RPBE ΔSCF on r2SCAN+rVV10 geometries gives a surface Ti atom (bonded to 5 N, and to F of the adsorbate; 0.2 Å above the adsorbate-free surface's top heavy atom; one of 3 alike) beside reacted ClF3 (split into Cl (on Ti) and 3 × F (on Ti)) on bare TiN(100) (coverage 0.86 per nm²) (remark: its lab check passed, but had no case like this; other products may be lower) a core-level Ti 2p3/2 binding-energy shift (relative to the substrate's own line) of 0.90 eV. r2SCAN ΔSCF on r2SCAN+rVV10 geometries gives a surface Ti atom (bonded to 8 Si, and to F of the adsorbate; 0.2 Å above the adsorbate-free surface's top heavy atom) beside reacted octafluorocyclobutane (split into F (on Ti), C4F5 (on Ti) and 2 × F (on Si and Ti)) on TiSi2(001) (Strukturbericht C54, clean surface) (coverage 0.64 per nm²) (remark: its lab check passed, but had no case like this; the thin slab distorts; the surface is metastable, as it has a lower form; other products may be lower) a core-level Ti 2p3/2 binding-energy shift (relative to the substrate's own line) of 1.09 eV, an initial-state part of the Ti 2p3/2 shift (relative to the substrate's own line) of 1.19 eV and a final-state (screening) part of the Ti 2p3/2 shift (relative to the substrate's own line) of -0.10 eV. r2SCAN ΔSCF on r2SCAN+rVV10 geometries gives a surface Ti atom (bonded to 5 O, and to Cl of the adsorbate; 0.7 Å below the adsorbate-free surface's top heavy atom; one of 3 alike) beside the adsorbed product of the step HfCl4 → HfCl3* + Cl* on bare anatase TiO2(101) (coverage 0.86 per nm²) (remark: its lab check passed, but had no case like this; the product may have lower forms; less sure, as electrons probably drifted into a level that the hole pulls down; less sure for a transition metal in a compound) a core-level Ti 2p3/2 binding-energy shift (relative to the substrate's own line) of 0.04 eV and a final-state (screening) part of the Ti 2p3/2 shift (relative to the substrate's own line) of 0.08 eV. HSE06 ΔSCF on r2SCAN+rVV10 geometries predicts that a Ti atom (in C3H11HfO6Ti; bonded to 4 O) of the adsorbed product of the step Hf-O-H* + Ti(OMe)4 → Hf-O-Ti(OMe)3* + MeOH (earlier: HfCl4 binds at O-H and loses Cl as HCl, then H2O replaces the grafted group's Cl with OH, releasing HCl (three times)) on α-cristobalite SiO2(101) with 4.9 single silanols per nm² (coverage 0.61 per nm²) (remark: not checked against measurements; the product may have lower forms; less sure for a transition metal in a compound) has a core-level Ti 2p3/2 binding-energy shift (relative to Ti bonded to 4 O in gaseous Ti(OMe)4) of 0.72 eV. PBEsol ΔSCF on r2SCAN+rVV10 geometries gives a Ti atom (bonded to 4 Cl, and to 2 Ir of the surface) of intact adsorbed TiCl4 on clean Ir(111) surface (coverage 0.98 per nm²) (remark: not checked against measurements; less sure for a transition metal in a compound) a core-level Ti 2p3/2 binding-energy shift (relative to Ti bonded to 4 Cl in gaseous TiCl4, after adding the adsorbate-free surface's work function) of -3.77 eV.